compound & space group & system & theory & remark & result \\
\hline
trigonal MgTiF$_6$ (magnesium fluorotitanate) & P$\bar{3}$1c & Bi$_{Ti}$, sublattice concentration 1/6 & r²SCAN & - & lattice constant a 4.968 Å; lattice constant c 9.227 Å; mean distance from the doped site to its 6 nearest neighbours 2.133 Å; change in volume per atom 2.578 % \\
Ti6Ir5 & Cmmm & - & HSE & doubtful: it includes the strain energy of another functional's geometry & formation energy -0.9 eV/atom \\
monoclinic Pt$_5$Rh$_5$Nb$_2$ & C2/m & (100) surface plane, thickness t = 5.2 Å & r²SCAN & - & density of states within about 0.2 eV of the Fermi level 0.899 states/eV per atom \\
BaMgAu & P31m & neutral Mg-on-Ba antisite, 27-atom cell & r²SCAN+SOC & - & density of states within about 0.4 eV of the Fermi level 0.596 states/eV per atom \\
BaAgAlGe2 & I-4m2 & - & r²SCAN & - & density of states within about 0.4 eV of the Fermi level 0.296 states/eV per atom \\
trigonal Sc$_2$YS$_3$ & P$\bar{3}$m1 & - & WC & - & density of states within about 0.4 eV of the Fermi level 0.523 states/eV per atom \\
GaBiTe2 & R-3m & (10-10) surface, 5.1 Å film & PET-MAD-S 1.6 (machine-learned potential) & - & surface energy 0.3 J/m2 \\
CoNi2Cu5 & R3m & - & EAM (force field) & - & shear modulus (Hill average) 62.25 GPa; Young's modulus (Hill average) 162.5 GPa; elastic constant C11 250.3 GPa; elastic constant C12 98.51 GPa; elastic constant C13 74.71 GPa; elastic constant C33 253.3 GPa \\
MgCuP & P63mc & - & HSE & - & calculated smallest direct gap 1.254 eV \\
tetragonal InZnLa$_2$ & P4/mmm & - & GGA-PBEsol & - & volume 27 Å³/atom \\
Cd3STe2 & P3m1 & neutral Te vacancy (site 4 of 4), 48-atom cell, from the pure elements & r²SCAN & - & formation energy 2.9 eV \\
rhombohedral Pd$_3$CoSe$_6$ & R$\bar{3}$ & - & PET-OMat-S (machine-learned potential) & - & bulk modulus 37 GPa \\